transition-state theory on rev-vdW-DF2//r²SCAN+rVV10 run on clean (111) facet of Cu, bis(acetylacetonato)dicarbonylruthenium adsorbed on a full inhibitor layer of aniline (bound by aniline → C6H6N* + ½ H2; 5.4 per nm²), 1.48 nm² surface unit cell, gas-phase pressure of 10 Pa (remark: not checked against measurements; with estimated vibrations) finished: log10 of the equilibrium fractional coverage by the intact molecule at 250 °C, ignoring reactions = -11.3
HSE06-D3(BJ)//r²SCAN+rVV10 run on amorphous Al2O3 with 7.2×10¹⁴ OH/cm², reaction O-[C4H11Si]* + MoO2Cl2 → O-MoOCl2(O[C4H11Si])* at a full inhibitor layer of butylsilane (bound by SiH3(nBu) + H* → SiC4H11* + H2; 2.7 per nm²), 1.11 nm² of surface per supercell (remark: not checked against measurements; one patch of a glass that a learned potential made; the slab has a lower form) finished: adsorbed-product state energy with respect to the isolated reactants = -1.21 eV
transition-state theory on r²SCAN+rVV10 run on amorphous MoO3 with 4.1 OH per nm² (a model of molybdenum's native oxide), reaction O-H* + Ru(EtCp)2 → O-Ru(EtCp)* + EtCpH (Ru(EtCp)2 = bis(ethylcyclopentadienyl)ruthenium) at a full inhibitor layer of bis(dimethylamino)dimethylsilane (bound by SiMe2(NMe2)2 + H* → SiC4H12N* + C2H7N; 2.0 per nm²), less one molecule per cell,, 1.46 nm² cell, gas at 10 Pa (remark: not checked against measurements; from a constrained structure, not a true saddle; one patch of a glass that a learned potential made; the adsorbed precursor is ionized, so this holds only at about one per cell; with estimated vibrations) finished: log10 of the net turnover frequency in s⁻¹ at 150 °C, neglecting competing reactions = -12.6, log10 of the net turnover frequency in s⁻¹ at 250 °C, neglecting competing reactions = -10.4, log10 of the net turnover frequency in s⁻¹ at 350 °C, neglecting competing reactions = -8.9
rev-vdW-DF2//r²SCAN+rVV10 run on amorphous HfO2 with 6.7×10¹⁴ OH/cm², inhibitor layer of (3-aminopropyl)triethoxysilane (bound by APTES + H* → SiC7H18NO2* + C2H6O), 1.19 nm² of surface per supercell (remark: r2SCAN+rVV10 missed its lab check on layers' densities and losses; one patch of a glass that a learned potential made) finished: reaction energy per additional molecule on increasing the coverage from 0 to 0.8 nm⁻² = -1.63 eV
r²SCAN+rVV10 run on clean (110) facet of W, reaction AlCl3 → AlCl2* + Cl* at a full inhibitor layer of aniline (bound by aniline → C6H6N* + ½ H2; 2.7 per nm²), 1.48 nm² of surface per supercell (remark: the inhibitors move aside, over an unknown barrier) finished: q_Bader of the reacting Al atom at the transition state = 1.61 e, q_Bader of the reacting Cl atom at the transition state = -0.68 e
transition-state theory on optB88-vdW//r²SCAN+rVV10 run on β-Si3N4(0001) with 6.0 OH and 6.0 NH per nm², carrying the product of O-H* + Mo(PhEt)2 → O-Mo(PhEt)(PhEt·H)*, reaction Mo(PhEt)(PhEt·H)* + H2 → MoH(PhEt)(PhEt·H)* + H* (with that H on an atom that held the fragment), 1.50 nm² surface unit cell, gas-phase pressure of 10 Pa (remark: not checked against measurements; a by-product's leaving isn't counted; a lower path may exist; a product has no bond to the surface, and might desorb; other bonds change too; the product can fall back, so it assumes a further step that takes 1 s; the reference surface relaxed to a lower form; the slab has a lower form; the surface rearranged as it relaxed) finished: log10 of the net turnover frequency in s⁻¹ at 150 °C, neglecting competing reactions = -7.4, log10 of the net turnover frequency in s⁻¹ at 250 °C, neglecting competing reactions = -7.3, log10 of the net turnover frequency in s⁻¹ at 350 °C, neglecting competing reactions = -7.8, log10 of the net turnover frequency in s⁻¹ at 450 °C, neglecting competing reactions = -8.2
transition-state theory on rev-vdW-DF2//r²SCAN+rVV10 run on (110)-oriented silicon terminated with one hydrogen per topmost surface atom, reaction Si-H* + GeCl4 → Si-GeCl3* + HCl, 1.25 nm² surface unit cell, gas-phase pressure of 10 Pa (remark: this method missed its lab check on sticking probabilities; with estimated vibrations) finished: log10 of the net turnover frequency in s⁻¹ at 150 °C, neglecting competing reactions = -22.4, log10 of the net turnover frequency in s⁻¹ at 250 °C, neglecting competing reactions = -18.1, log10 of the net turnover frequency in s⁻¹ at 350 °C, neglecting competing reactions = -15.1, log10 of the net turnover frequency in s⁻¹ at 450 °C, neglecting competing reactions = -13.0
transition-state theory on optB88-vdW//r²SCAN+rVV10 (no better than guessing on published processes) run on Ge(100)-(2×1), with one H on each dimer atom versus amorphous SiO2 with 4.1 OH per nm², initial uptake of PCl3 with no inhibitor, precursor at 10 Pa (remark: r2SCAN+rVV10 missed its lab check on sticking probabilities; first steps on ideal surfaces, not a film's selectivity; one patch of a glass that a learned potential made; the limits are for a further step that takes 1 s or no time; the slab has a lower form; this approach missed its lab check on selectivity; uptake on H-terminated Ge is rough) finished: lower bound on log10 of the ratio of the uptake rate on H-terminated Ge to that on SiO2 at 400 °C = -4.6, lower bound on log10 of the ratio of the uptake rate on H-terminated Ge to that on SiO2 at 500 °C = -5.7, lower bound on log10 of the ratio of the uptake rate on H-terminated Ge to that on SiO2 at 600 °C = -6.5
transition-state theory on rev-vdW-DF2//r²SCAN+rVV10 run on disordered RuO2 layer on Ru(0001), with 3.8 OH per nm² (a model of ruthenium's native oxide), carrying the product of O-H* + MoOF4 → O-MoOF3* + HF, reaction MoOF3* + H2 → MoHF3(OH)*, 1.57 nm² surface unit cell, gas-phase pressure of 10 Pa (remark: not checked against measurements; its electronic state is in doubt; one patch of a glass that a learned potential made; with estimated vibrations) finished: log k (base 10, k in s⁻¹) for the surface reaction from the adsorbed state at 250 °C = -7.9
rev-vdW-DF2//r²SCAN+rVV10 run on clean (111) facet of Pt, reaction [C4H7O]* + Hf(NMe2)4 → NMe2* + [C4H7O]Hf(NMe2)3* (Hf(NMe2)4 = tetrakis(dimethylamido)hafnium) at a full inhibitor layer of butanal (bound by butanal → C4H7O* + ½ H2; 5.4 per nm²), less one molecule per cell,, 1.67 nm² of surface per supercell (remark: not checked against measurements; the reference layer relaxed to a lower form) finished: adsorbed-product state energy with respect to the isolated reactants = 0.80 eV
transition-state theory on optB88-vdW//r²SCAN+rVV10 run on clean (0001) facet of Ru, reaction Ru(EtCp)2 → C14H17Ru* + H* (by C-H scission; Ru(EtCp)2 = bis(ethylcyclopentadienyl)ruthenium) at a full inhibitor layer of p-toluidine (bound by toluidine → C7H8N* + ½ H2; 1.9 per nm²), 1.57 nm² surface unit cell, gas-phase pressure of 10 Pa (remark: not checked against measurements; assumes that the H is carried off; with estimated vibrations) finished: log10 of the net turnover frequency in s⁻¹ at 150 °C, neglecting competing reactions = -9.3, log10 of the net turnover frequency in s⁻¹ at 250 °C, neglecting competing reactions = -7.8, log10 of the net turnover frequency in s⁻¹ at 350 °C, neglecting competing reactions = -6.8
transition-state theory on HSE06-D3(BJ)//r²SCAN+rVV10 run on amorphous SiO2 with 4.1×10¹⁴ OH/cm², reaction O-H* + TiBr4 → O-TiBr3* + HBr at a full inhibitor layer of (dimethylamino)trimethylsilane (bound by SiMe3(NMe2) + H* → SiC3H9* + C2H7N; 2.8 per nm²), less one molecule per cell,, 1.45 nm² surface unit cell, gas-phase pressure of 10 Pa (remark: not checked against measurements; one patch of a glass that a learned potential made; the slab has a lower form; with estimated vibrations) finished: log10 of the net turnover frequency in s⁻¹ at 250 °C, neglecting competing reactions = -1.2, log10 of the net turnover frequency in s⁻¹ at 400 °C, neglecting competing reactions = -1.0, log10 of the net turnover frequency in s⁻¹ at 550 °C, neglecting competing reactions = -0.9
rev-vdW-DF2//r²SCAN+rVV10 run on clean (110) facet of Mo, bis(ethylbenzene)molybdenum adsorbed on a full inhibitor layer of butylphosphonic acid (bound by BuPO3H2 → PC4H10O3* + ½ H2; 5.9 per nm²), less one molecule per cell,, 1.54 nm² of surface per supercell (remark: not checked against measurements; the reference layer relaxed to a lower form) finished: E_ads of the molecule (negative = bound) = -0.52 eV
HSE06-D3(BJ)//r²SCAN+rVV10 run on amorphous Ta2O5 with 4.7 OH per nm², functionalized through O-H* + Ru(dmpd)2 → O-Ru(dmpd)* + Hdmpd, dmpd = dimethylpentadienyl, reaction Ru(dmpd)* + H2 → RuH(dmpd)* + H* (with that H on an atom that held the fragment), 1.27 nm² of surface per supercell (remark: not checked against measurements; one patch of a glass that a learned potential made; the precursor's own reaction is doubtful; the slab has a lower form) finished: adsorbed-product state energy with respect to the isolated reactants = 0.61 eV
transition-state theory on optB88-vdW//r²SCAN+rVV10 run on bare TiN(100), reaction Si2Cl6 → SiCl3* + SiCl3* at a full inhibitor layer of butanethiol (bound by BuSH → C4H9S* + ½ H2; 5.6 per nm²), less one molecule per cell,, 1.78 nm² cell, gas at 10 Pa (remark: not checked against measurements; from a constrained structure, not a true saddle; the reference layer relaxed to a lower form; with estimated vibrations) finished: log k (base 10, k in s⁻¹) for the surface reaction from the adsorbed state at 400 °C = -13.9
transition-state theory on ωB97M-V//r²SCAN+rVV10 run on 2×1 reconstruction of the Si0.5Ge0.5 (100) surface terminated with one hydrogen per dimerized atom, reaction Si-H* + SiH3Cl → Si-SiH3* + HCl, 1.22 nm² surface unit cell, gas-phase pressure of 10 Pa (remark: r2SCAN+rVV10 missed its lab check on sticking probabilities; one random arrangement of the alloy; with estimated vibrations) finished: log10 of the net turnover frequency in s⁻¹ at 150 °C, neglecting competing reactions = -18.2, log10 of the net turnover frequency in s⁻¹ at 250 °C, neglecting competing reactions = -14.4, log10 of the net turnover frequency in s⁻¹ at 350 °C, neglecting competing reactions = -11.8, log10 of the net turnover frequency in s⁻¹ at 450 °C, neglecting competing reactions = -9.9
transition-state theory on r²SCAN+rVV10 (no better than guessing on published processes) run on bare Ru(0001) against amorphous SiO2 having 4.1 F·nm⁻², initial uptake of bis(cyclopentadienyl)ruthenium with no inhibitor, p_precursor = 10 Pa (remark: this method missed its lab check on sticking probabilities; first steps on ideal surfaces, not a film's selectivity; one patch of a glass that a learned potential made; the limits are for a further step that takes 1 s or no time; the slab has a lower form; this approach missed its lab check on selectivity; uptake on Ru(0001) may be too high) finished: lower bound on log10 of the Ru(0001)-to-fluorinated-SiO2 uptake rate ratio (150 °C) = 37.9, lower bound on log10 of the Ru(0001)-to-fluorinated-SiO2 uptake rate ratio (250 °C) = 31.3, lower bound on log10 of the Ru(0001)-to-fluorinated-SiO2 uptake rate ratio (350 °C) = 26.9, upper limit of log10 of the uptake rate on Ru(0001) over that on fluorinated SiO2 at 150 °C = 48.8, upper limit of log10 of the uptake rate on Ru(0001) over that on fluorinated SiO2 at 250 °C = 42.6, upper limit of log10 of the uptake rate on Ru(0001) over that on fluorinated SiO2 at 350 °C = 38.3
transition-state theory on HSE06-D3(BJ)//r²SCAN+rVV10 run on hydroxylated monoclinic ZrO2(-111), with 4.5 bridging OH per nm², reaction [C4H8O]H* + MoCl5 → [C4H8O]MoCl4* + HCl at a full inhibitor layer of butanal (bound by butanal + H* → C4H9O*; 3.0 per nm²), less one molecule per cell,, 1.33 nm² cell, gas at 10 Pa (remark: not checked against measurements; other bonds change too; with estimated vibrations) finished: log10 of the net turnover frequency in s⁻¹ at 250 °C, neglecting competing reactions = 4.1, log10 of the net turnover frequency in s⁻¹ at 400 °C, neglecting competing reactions = 4.1, log10 of the net turnover frequency in s⁻¹ at 550 °C, neglecting competing reactions = 4.0
r²SCAN+rVV10 run on wurtzite CoO(0001) with 5.7 bridging OH per nm² (a model of native cobalt oxide), reaction [C4H9S]* + MoO2Cl2 → Cl* + [C4H9S]MoO2Cl at a full inhibitor layer of butanethiol (bound by BuSH + OH* → C4H9S* + H2O; 5.7 per nm²), less one molecule per cell,, 1.40 nm² of surface per supercell (remark: not checked against measurements; from a constrained structure, not a true saddle; its electronic state is in doubt; the top may be a constrained point on the way into the layer) finished: transition-state energy relative to the separated reactants = 0.42 eV
r²SCAN+rVV10 run on AlN(0001), with NH2 on three in four of the top Al atoms and NH3 on the rest, carrying the product of Mo(cht)(CO)3 → Mo(cht)(CO)2* + CO, reaction Mo(cht)(CO)2* + H2 → Mo(cht)(CO)2(H2) (which leaves the surface), 1.00 nm² of surface per supercell (remark: an unconfirmed saddle; the polar slab has an unscreened field) finished: q_Bader of the reacting N atom at the transition state = -1.54 e, q_Bader of the reacting Mo atom at the transition state = 1.31 e
rev-vdW-DF2//r²SCAN+rVV10 run on clean (111) facet of Ir, reaction MoF6 → MoF5* + F*, 1.02 nm² of surface per supercell (remark: r2SCAN+rVV10 missed its lab check on barriers; a higher saddle may lie on the way; the saddle may be that of another motion) finished: transition-state energy relative to the separated reactants = -0.10 eV
transition-state theory on optB88-vdW//r²SCAN+rVV10 run on θ-TaN(0001), with a full layer of NH in the places of the next N, reaction N-H* + MoO2Cl2 → N-MoO2Cl* + HCl, 0.89 nm² surface unit cell, gas-phase pressure of 10 Pa (remark: r2SCAN+rVV10 missed its lab check on sticking probabilities; a structure isn't fully relaxed; its electronic state is in doubt; with estimated vibrations) finished: base-10 logarithm of the reverse rate coefficient in s⁻¹ at 250 °C = -1.4